Calculated properties

bare Ru(0001), surface Ru atom (bonded to H and 9 Ru; level with the adsorbate-free surface's top heavy atom) beside the adsorbed product of the step SiMe3* → SiMe2* + Me* (earlier: SiMe3(NMe2) dissociates at its bond to NMe2), coverage 0.99 per nm²
functional: RPBE ΔSCF on r2SCAN+rVV10 geometries
remark: its lab check passed, but had no case like this; the product may have lower forms
BE(Ru 3d5/2) relative to the Fermi edge with single-line experimental calibration: 279.62 eV
ruthenium 3d5/2 core-electron binding energy shift (ΔCEBE) from the same level in the substrate: -0.38 eV